First-principles data

crystal; system; functional; remark; Hf 4f7/2 binding energy shift relative to the substrate peak [eV]; Hf 4f7/2 CLS in the initial-state approximation, relative to the substrate peak [eV]; Hf 4f7/2 XPS shift due to final-state effects, measured from the substrate's own peak [eV]
bare monoclinic-phase HfO₂ (1̄11) substrate; "surface Hf atom (bonded to 6 O, and to N of the adsorbate; 1.2 Å below the adsorbate-free surface's top heavy atom) beside reacted SiH2(NHtBu)2 (split into C4H12NSi (on Hf and O) and C4H10N (on Hf)), coverage 0.76 per nm²"; r²SCAN ΔSCF on r²SCAN+rVV10 geometries; "its lab check passed, but had no case like this; other products may be lower; less sure for a transition metal in a compound"; -0.44; -0.44; 0.00